First-principles data

formula  space group  case  functional  remark  result
tetragonal Zn<sub>3</sub>BN<sub>3</sub>  P4/mmm  -  PBEsol  -  near-Fermi-level density of states (DOS, window half-width ≈ 0.2 eV) 0.068 states/eV per atom; elastic stiffness c11 285.5 GPa; elastic stiffness c12 81.68 GPa; elastic stiffness c13 84.02 GPa; elastic stiffness c33 277.8 GPa; elastic stiffness c44 18.90 GPa
tetragonal ScPd<sub>2</sub>Ga intermetallic  P4/mmm  -  HSE06  -  near-Fermi-level density of states (DOS, window half-width ≈ 0.2 eV) 0.376 states/eV per atom; mean magnitude of the group velocity on the Fermi surface 6.665 10⁵ m/s
Co2PtAl3  P4/mmm  -  HSE06  -  near-Fermi-level density of states (DOS, window half-width ≈ 0.2 eV) 0.176 states/eV per atom; Hill shear modulus 119.3 GPa; polycrystalline Young's modulus (Hill) 299.3 GPa; elastic stiffness c11 401.9 GPa; elastic stiffness c12 76.01 GPa; elastic stiffness c13 142.2 GPa
tetragonal Sc<sub>3</sub>Zn<sub>2</sub>In intermetallic  P4/mmm  -  HSE06  -  near-Fermi-level density of states (DOS, window half-width ≈ 0.2 eV) 0.456 states/eV per atom
trigonal AlNbMo<sub>4</sub> intermetallic  P-3m1  -  optB86b-vdW  -  near-Fermi-level density of states (DOS, window half-width ≈ 0.2 eV) 0.828 states/eV per atom
tetragonal LaNiZnGa<sub>2</sub> intermetallic  I-4m2  -  LAK  -  near-Fermi-level density of states (DOS, window half-width ≈ 0.2 eV) 0.680 states/eV per atom
orthorhombic Ti<sub>3</sub>GaB<sub>4</sub> (titanium gallium boride)  Pmmm  -  r²SCAN+rVV10  -  near-Fermi-level density of states (DOS, window half-width ≈ 0.2 eV) 0.319 states/eV per atom
tetragonal Ca<sub>3</sub>AgSn<sub>2</sub> intermetallic  P4/mmm  -  BEEF-vdW  -  near-Fermi-level density of states (DOS, window half-width ≈ 0.2 eV) 0.485 states/eV per atom
tetragonal TaNiCu<sub>2</sub> intermetallic  P4mm  -  HISS  -  near-Fermi-level density of states (DOS, window half-width ≈ 0.2 eV) 0.411 states/eV per atom; mean magnitude of the group velocity on the Fermi surface 5.245 10⁵ m/s
rhombohedral YTiN<sub>2</sub> (yttrium titanium nitride)  R-3m  -  PBEsol  -  near-Fermi-level density of states (DOS, window half-width ≈ 0.2 eV) 0.311 states/eV per atom; mean magnitude of the group velocity on the Fermi surface 6.074 10⁵ m/s; Hill shear modulus 158.1 GPa; polycrystalline Young's modulus (Hill) 384.2 GPa; elastic stiffness c11 406.4 GPa; elastic stiffness c12 113.8 GPa
rhombohedral Zr<sub>2</sub>BiSb (zirconium bismuth antimonide)  R3m  -  HSE06  -  near-Fermi-level density of states (DOS, window half-width ≈ 0.2 eV) 0.189 states/eV per atom; mean magnitude of the group velocity on the Fermi surface 3.134 10⁵ m/s
tetragonal Cu<sub>3</sub>Si<sub>4</sub> (copper silicide)  I4/mmm  -  PBEsol  -  near-Fermi-level density of states (DOS, window half-width ≈ 0.2 eV) 0.382 states/eV per atom
hexagonal SrCuGe (strontium copper germanide)  P6<sub>3</sub>/mmc  -  PBEsol  -  near-Fermi-level density of states (DOS, window half-width ≈ 0.2 eV) 0.803 states/eV per atom; ħω_p (directional average) 4.715 eV; intraband plasma frequency ω<sub>p</sub> (E ∥ ab) 5.705 eV; intraband plasma frequency ω<sub>p</sub> (E ∥ c) 1.265 eV; ρ × λ (directional average) 13.53 10⁻¹⁶ Ω m²; basal-plane ρλ 9.545 10⁻¹⁶ Ω m²
trigonal Ga<sub>4</sub>N<sub>3</sub>P  P3m1  -  BEEF-vdW  -  near-Fermi-level density of states (DOS, window half-width ≈ 0.2 eV) 0.059 states/eV per atom
zinc-blende cupric oxide  -  uniaxially strained by -1.2% along [110]  HISS  doubtful: the cells may differ in a second way, such as a distortion that only some of them made, so their differences needn't come from the stated change  near-Fermi-level density of states (DOS, window half-width ≈ 0.2 eV) 0.450 states/eV per atom; mean magnitude of the group velocity on the Fermi surface 4.493 10⁵ m/s; strain energy -18.28 meV atom⁻¹; uniaxial stress σ (positive in tension) 13.92 GPa
Ca3ZnSn2  P4/mmm  -  BEEF-vdW  -  near-Fermi-level density of states (DOS, window half-width ≈ 0.2 eV) 0.457 states/eV per atom